{"compound": "interstitial H near the interface of HfO2/SiO2 on Si0.5Ge0.5(001) strained to Si", "system": "6.7 Å into the Si0.5Ge0.5 from interface 1, the upper (001) face of Si0.5Ge0.5 against SiO2, bonded to 1 Ge + 1 Si at charge +1, bonded to 1 Si at charge -1", "method": "TASK", "remark": "one site in one model; includes a wider rearrangement of the stack; its depth differs with its charge; the same calculation in HSE06 missed its lab check", "+1/-1 trap level above the Si0.5Ge0.5 valence band edge [eV]": 0.17}
{"compound": "Si vacancy near the interface of pseudomorphic Si0.5Ge0.5 on Si(001)", "system": "site with 4 bonded Si neighbours, 2.0 Å into Si from interface 1", "method": "r²SCAN", "remark": "one site in one model; a metastable level in HSE06; a nearby site is lower; a lower state of another sort isn't counted; the same calculation in HSE06 missed its lab check", "0/-1 trap level above the Si0.5Ge0.5 valence band edge [eV]": 0.05, "-1/-2 trap level above the Si0.5Ge0.5 valence band edge [eV]": 0.01}
{"compound": "SiO2 on Si0.5Ge0.5(001) strained to Si", "system": "Si dangling bond (backed by two Si and one Ge, a centre of the Pb family) near the interface, 0.9 Å into the Si0.5Ge0.5 from interface 1", "method": "TASK", "remark": "one site in one model; the same calculation in HSE06 failed its lab check on Si and SiC", "0/-1 trap level above the Si0.5Ge0.5 valence band edge [eV]": 0.09}